Within r²SCAN, KScSe$_2$(11$\bar{2}$0) [R3m] (5.9 Å thick film) is found to have an ionisation energy of 4.50 eV.
Within DFT-LDA, a neutral Ni monovacancy in Ti$_3$Ni$_2$Si$_3$ [Cmcm] (48-atom supercell, elemental reference states) (remark: doubtful: it includes the strain energy of another functional's geometry) is found to have a defect formation enthalpy ΔH$_f$ of 2.08 eV.
Within HSE, ordered Ta$_{0.5}$Nb$_{0.5}$W$_2$Mo [P$\bar{4}$m2] is found to have a density of states within about 0.4 eV of the Fermi energy of 0.345 states/eV per atom, a G$_H$ of 125.3 GPa, an aggregate Young's modulus Y (VRH) of 328.1 GPa, an elastic tensor component C$_{11}$ of 440.8 GPa, an elastic tensor component C$_{12}$ of 235.4 GPa and an elastic tensor component C$_{13}$ of 181.1 GPa.
Within PET-MAD-S 1.6 (machine-learned potential), a neutral Al-on-Ru antisite (site 2 of 3) in Ta2Ru5Al3 [P-1] (30-atom cell, from the pure elements) is found to have a defect formation enthalpy ΔH$_f$ of 1.18 eV.
Within DFT-LDA, a film with its surfaces parallel to the (100) planes of Sr$_2$NiO$_3$Cl (approximately 8 Å thick) is found to have a net spin moment of 0.15 Bohr magnetons per atom.
Pt$_8$Ni(100) [I4/mmm] (16.5 Å thick film) was studied in HSE, where its calculated band gap equals 0.00 eV.
A neutral Mg antisite on the Al site (4-fold site) in SrMgAl$_3$ [I$\bar{4}$m2] (45-atom supercell, elemental reference states) was studied in MACE-MPA-0 (machine-learned potential), where its defect formation enthalpy ΔH$_f$ equals 0.27 eV.
Ca replacing Hf in SrHfO$_3$ [Pnma] (on 1 of 8 sublattice sites) was studied in WC (remark: doubtful: it includes the strain energy of another functional's geometry), where its substitution energy E$_{sub}$ equals 7.67 eV.